Within DD-r²SCAN, the As-As pair (As_Si–As_Si) in Si (in its lowest form at each charge) is found to have a relaxation volume in charge state 0 of 5.6 Å³, a slope of the defect formation energy versus biaxial strain in the (001) plane (tensile positive) for charge state 0 of -44 meV/%, a dE_f/dε for uniaxial stress ∥ [110] (ε > 0 in tension, q = 0, min. over orientations) of -54 meV/% and a strain derivative of the defect formation energy for uniaxial stress along [110] (tensile strain positive), charge state 0, maximum over defect orientations of 12 meV/%.